Simulation summary

La8P4S3 in No. 12, neutral lanthanum vacancy (next to 3 P and 3 S), calculated in a cell of 30 atoms by r²SCAN → density of states N(E) averaged over approximately EF ± 0.4 eV 0.499 states/eV per atom
Ta2HfTe6 in No. 12 by r2SCAN+D3(BJ) → density of states N(E) averaged over approximately EF ± 0.4 eV 0.491 states/eV per atom